First-principles data

When InYGe2O7 (C2, #5) (-1% biaxial strain in the (001) plane) is calculated with r2SCAN, the lowest optical phonon at the zone centre (negative if imaginary) is 81.48 cm⁻¹, the mean electronic relative permittivity is 3.434 and the long-wavelength refractive index (mean over directions) is 1.853.
We ran PET-OMat-S (machine-learned potential) on Rb2TeBr4I2 (I4/m, #87) and found that its volume is 42.1 Å³ per atom.
We ran bond-order (force field) on Cd2ZnTe3 (Cmc21, #36) and found that its transverse speed of sound in a polycrystal is 1.812 km/s and its elastic Debye temperature is 190.6 K.
When ordered Mg0.2Zn0.8Te0.8Se0.2 (I-4, #82) is calculated with PBEsol, the mean electronic relative permittivity is 8.052 and the long-wavelength refractive index (mean over directions) is 2.837.
We ran r2SCAN on CdPdTi6 (Pm-3, #200) and found that its electron-phonon coupling constant λ is 0.593 and its electrons' mean free path at 300 K is 2.119 nm.
We ran HSE06 on Mo2GaC (R3m) and found that its density of states within about 0.2 eV of the Fermi level is 0.358 states/eV per atom and its mean Fermi velocity is 6.043 10⁵ m/s.
When SnCuAuMg (F-43m, #216) is calculated with PET-OMat-S (machine-learned potential), the energy of formation is -0.16 eV per atom.
We ran PBEsol on Sr2SiN2F2 (P-3m1, #164) and found that its lowest optical phonon at the zone centre (negative if imaginary) is 68.63 cm⁻¹, its mean electronic relative permittivity is 3.384 and its long-wavelength refractive index (mean over directions) is 1.839.
We ran LDA on Nb2HfS6 (P-31m, #162) (remark: without LO-TO splitting) and found that its top optical phonon is 377 cm⁻¹.
We ran HSE06 on MgSr3O4 (Cmmm, #65) and found that its calculated band gap is 4.77 eV.
We ran rVV10 on SnBrI3 (P21, #4) (remark: doubtful) and found that its mean electron mass is 1.04 electron masses.
When AlTe (R3m, #160) (at 8 GPa) is calculated with rev-vdW-DF2, the lowest optical phonon at the zone centre (negative if imaginary) is 52.82 cm⁻¹, the mean lattice thermal conductivity at 300 K is 7.980 W/(m K), the lattice thermal conductivity along the c axis at 300 K is 7.517 W/(m K) and the mean lattice thermal conductivity at 300 K with a single isotope of each element is 8.237 W/(m K).
We ran PET-OMAD-S (machine-learned potential) on Al2GaSb3 (Immm, #71) (remark: without LO-TO splitting) and found that its top optical phonon is 238 cm⁻¹.
We ran PBEsol on Zn3Cd2MgS6 (Cm, #8) and found that its volume is 21.5 Å³ per atom.
When Sr6S5Te (C2/m, #12) is calculated with HSE06, the mean distance from the Sr site to its 6 nearest neighbours is 3.078 Å.
When SrCaC2O6 (R-3) is calculated with r2SCAN (remark: doubtful: the cell and its end members may not have kept one structure), the energy of mixing from CaCO3 and SrCO3 in the R-3c structure is -4.058 meV/atom.
We ran PET-MAD-S 1.6 (machine-learned potential) on GaCuSTe (I212121, #24) and found that its shear modulus (Hill average) is 29.83 GPa, its Young's modulus (Hill average) is 77.45 GPa, its Poisson's ratio (Hill average) is 0.298, its longitudinal speed of sound in a polycrystal is 4.403 km/s, its transverse speed of sound in a polycrystal is 2.361 km/s and its elastic Debye temperature is 277.1 K.
When PtCoSe4 (P2/m, #10) (-3% uniaxial strain along [010]) is calculated with rVV10, the lowest optical phonon at the zone centre (negative if imaginary) is 107.8 cm⁻¹.
We ran r2SCAN+rVV10+SOC on ZnHg2BeTe4 (Pmm2, #25) and found that its calculated band gap is 0.61 eV.
When CdCa4Te5 (I4/mmm, #139) is calculated with PET-OMAD-S (machine-learned potential), the bulk modulus is 39 GPa.
We ran PBEsol+DMFT on CdZn3RhSc (R3m, #160) and found that its largest lasting moment of a d shell in the paramagnet is 0.000 μB and its largest instantaneous moment of a d shell is 1.108 μB.
We ran optB88-vdW on GaW2C (P63/mmc, #194) (at 6 GPa) and found that its calculated band gap is 0.00 eV.
When LiClF2 (R-3m, #166) is calculated with rSCAN (remark: doubtful: it includes the strain energy of another functional's geometry), the energy of formation is -1.72 eV per atom.
We ran HSE06 on MoP2 (Cmc21, #36) (-1% biaxial strain in the (100) plane) and found that its volume is 14.2 Å³ per atom.